Calculated properties

According to PET-OMat-S (machine-learned potential), alpha-CsCl(110) surface (film 17.2 angstroms in thickness) has a surface energy of 0.14 J/m².
At the DFT (PBEsol) level, the (001) surface of MgNiTe4 [P21/c] (13.4 Å film) shows a surface energy of 0.28 J/m².
At the PBE+D3 level, GeSiN₂O(010) surface [Cm, No. 8] (film 7.5 angstroms in thickness) (remark: doubtful: it includes the strain energy of another functional's geometry) shows a surface energy of 1.96 J/m².
According to optB88-vdW, W₄Mo(010) surface [Fmmm, No. 69] (film 4.5 angstroms in thickness) (remark: doubtful: it includes the strain energy of another functional's geometry) has a surface energy of 3.30 J/m².
At the PET-OMat-S (machine-learned potential) level, TiHfCN(110) surface [P4/mmm, No. 123] (film 8.9 angstroms in thickness) shows a surface energy of 1.31 J/m².
At the EAM (force field) level, WMo₂(100) surface [Fmmm, No. 69] (film 7.8 angstroms in thickness) shows a surface energy of 2.66 J/m².
According to SevenNet-0 (machine-learned potential), Ca₂NF(112̄0) surface [R3̄m, No. 166] (film 3.5 angstroms in thickness) has a surface energy of 0.76 J/m².
At the PBE+D3(BJ) level, Li₃Bi(0001) surface [P6₃/mmc, No. 194] (film 4.2 angstroms in thickness) shows a surface energy of 0.59 J/m².
According to DFT (PBE), the (010) surface of SnPb2SiCGe3 [Amm2] (16.6 Å film) (remark: doubtful: it includes the strain energy of another functional's geometry) has a surface energy of 0.70 J/m².
According to MACE-MPA-0 (machine-learned potential), InGaPAs(112̄0) surface [R3m, No. 160] (film 4.1 angstroms in thickness) has a surface energy of 0.46 J/m².
According to DFT (PBEsol), CaCl2-type CaBr₂(001) surface [Pnnm, No. 58] (film 6.5 angstroms in thickness) has a surface energy of 0.39 J/m².
According to LAK, the (11-20) surface of layered LiCoO2 [R-3m] (4.2 Å film) (remark: doubtful: it includes the strain energy of another functional's geometry) has a surface energy of 2.89 J/m².
At the PET-OMat-S (machine-learned potential) level, FeCoB₂(100) surface [Pmn2₁, No. 31] (film 9.0 angstroms in thickness) shows a surface energy of 2.98 J/m².
At the revPBE+D3(BJ) level, Cd₂SSe(112̄0) surface [P3m1, No. 156] (film 4.3 angstroms in thickness) (remark: doubtful: it includes the strain energy of another functional's geometry) shows a surface energy of 0.47 J/m².
At the DFT (PBEsol) level, the (110) surface of PtCuO2 [Pmna] (9.9 Å film) shows a surface energy of 1.37 J/m².
At the optB88-vdW level, TaNbC(112̄0) surface [P3m1, No. 156] (film 7.8 angstroms in thickness) (remark: doubtful: it includes the strain energy of another functional's geometry) shows a surface energy of 3.37 J/m².
At the DFT-LDA level, GeSiO₄(100) surface [Pmn2₁, No. 31] (film 7.0 angstroms in thickness) (remark: doubtful: it includes the strain energy of another functional's geometry) shows a surface energy of 2.92 J/m².
According to AM05, CuZnAl₄(100) surface [I422, No. 97] (film 6.2 angstroms in thickness) has a surface energy of 1.30 J/m².
According to DFT-LDA, the (11-20) surface of wurtzite BP [P63mc] (7.9 Å film) has a surface energy of 2.03 J/m².
According to DFT (PBEsol), gamma-TiAl(110) surface [P4/mmm, No. 123] (film 16.0 angstroms in thickness) (remark: doubtful: it includes the strain energy of another functional's geometry) has a surface energy of 1.83 J/m².
Measurements on ZrO2 (tetragonal, P42/nmc) find a mean surface energy of 0.9 J/m² (nanostructure, surface enthalpy, nanocrystalline samples, area from XRD crystallite size, oxide melt solution calorimetry). According to SevenNet-0 (machine-learned potential), t-ZrO₂(100) surface (film 7.2 angstroms in thickness) has a surface energy of 0.91 J/m².
According to DFT (PBEsol), ZnGePAs(112̄0) surface [R3m, No. 160] (film 3.9 angstroms in thickness) has a surface energy of 0.58 J/m².
At the PET-OMAD-S+D3(BJ) (machine-learned potential) level, GaAlO₃(0001) surface [R3̄, No. 148] (film 17.7 angstroms in thickness) shows a surface energy of 1.55 J/m².
According to r2SCAN meta-GGA, TaNbAsP(010) surface [Imm2, No. 44] (film 3.4 angstroms in thickness) (remark: doubtful: it includes the strain energy of another functional's geometry) has a surface energy of 1.85 J/m².
At the DFT (PBEsol) level, o-HfO₂(100) surface [Pca2₁, No. 29] (film 10.4 angstroms in thickness) shows a surface energy of 1.59 J/m².
At the PET-OMAD-S (machine-learned potential) level, Mg₄TeSe₃(112̄0) surface [R3m, No. 160] (film 8.7 angstroms in thickness) shows a surface energy of 0.40 J/m².
According to PET-MAD-S 1.6 (machine-learned potential), Ti₄VCN₄(001) surface [Immm, No. 71] (film 14.9 angstroms in thickness) has a surface energy of 3.02 J/m².
At the MACE-MPA-0 (machine-learned potential) level, Mg₃ZnO₄(110) surface [P4/mmm, No. 123] (film 10.7 angstroms in thickness) shows a surface energy of 0.68 J/m².
According to DFT-LDA, the (110) surface of B2 RuAl [Pm-3m] (10.6 Å film) (remark: doubtful: it includes the strain energy of another functional's geometry) has a surface energy of 2.68 J/m².
Experiment gives the (110) surface of ZnSe (F-43m) a surface energy of 0.6 J/m² ((110) face, fracture energy, fracture experiments). According to CHGNet 0.3.0+D3(BJ) (machine-learned potential), ZnSe(110) surface (film 15.9 angstroms in thickness) has a surface energy of 0.51 J/m².
At the PET-OMat-S (machine-learned potential) level, B20 NiSi(001) surface [P2₁3, No. 198] (film 6.7 angstroms in thickness) shows a surface energy of 0.89 J/m².
According to PET-OMat-S (machine-learned potential), Hf₂VC₃(100) surface [C2/m, No. 12] (film 6.8 angstroms in thickness) has a surface energy of 1.67 J/m².